Within BEEF-vdW, monoclinic TiZrPt₂S₄Se₄ in C2/m, no. 12 is found to have a bulk modulus of 21 GPa.
Ga2Te2BrI in Cm was studied in PET-OMat-S+D3(BJ) (machine-learned potential), where its Voigt–Reuss–Hill shear modulus equals 8.54 GPa, its Young's modulus E in the Hill approximation equals 21.40 GPa and its Voigt-Reuss-Hill Poisson ratio ν_VRH equals 0.254.
Within DFT-PBEsol, trigonal TiZrHfN₃ in P3̄m1, no. 164 is found to have a lowest optical phonon frequency at Γ (imaginary shown as negative) of 77.87 cm-1, a ρ_ph(300 K) in the ab plane of 18.03 μΩ-cm, an e-ph resistivity at 300 K (I ∥ c) of 19.45 μΩ-cm, an electron-phonon interaction constant lambda of 0.693 and an electron mean free path at 300 K of 4.706 nm.
orthorhombic Au₄Sr₄As₃P in Imm2, no. 44 (-0.5% isotropic strain within the (001) plane) was studied in MACE-MPA-0 (machine-learned potential), where its lowest optical phonon frequency at Γ (imaginary shown as negative) equals 20.71 cm-1.
monoclinic AgRb₅C₂O₆F₂ in Pm, no. 6 was studied in DFT-r2SCAN, where its volumetric mass density equals 3.969 g/cm^3, its mean nearest-neighbour distance equals 1.942 Å, its a-axis length equals 7.476 Å, its lattice constant b equals 5.868 Å, its cell length c equals 7.559 Å and its β (conventional cell) equals 119.0 deg.
tetragonal CuSiP₂ in I4̄2d, no. 122 was studied in DFT-PBEsol, where its density of states within about 0.2 eV of the Fermi energy equals 0.529 states/eV per atom, its C11 equals 104.9 GPa, its C12 equals 114.7 GPa, its C13 equals 88.35 GPa, its C33 equals 138.7 GPa and its C44 equals 24.36 GPa.
Within DFT-PBEsol, monoclinic BaAs₃ in P2₁/c, no. 14 is found to have an average volume per atom of 28 Å³/atom.
Within r2SCAN+D3(BJ), monoclinic TiZrBr₈ in P2, no. 3 (remark: without LO-TO splitting) is found to have a highest phonon wavenumber at q = 0 (without LO–TO splitting) of 340 cm-1.
tetragonal Lu₂SbTe in P4/mmm, no. 123 was studied in DFT-HSE06 (remark: doubtful: it includes the strain energy of another functional's geometry), where its formation enthalpy equals -1.3 eV per atom.
tetragonal CuRuHfSi₂ in I4̄m2, no. 119 (+2.25% (001) biaxial strain, out-of-plane dimension fixed) was studied in DFT-r2SCAN (remark: without LO-TO splitting), where its highest phonon wavenumber at q = 0 (without LO–TO splitting) equals 500 cm-1.
cubic Cd₃GeN in Pm3̄m, no. 221 was studied in PET-OMat-S (machine-learned potential), where its polycrystalline longitudinal sound velocity equals 3.200 km/s, its polycrystalline transverse sound velocity equals 0.793 km/s and its Debye temperature derived from elastic moduli equals 99.59 K.
Within DFT-PBEsol, orthorhombic V₅Hf in Cmmm, no. 65 (remark: without LO-TO splitting) is found to have a highest phonon wavenumber at q = 0 (without LO–TO splitting) of 259 cm-1.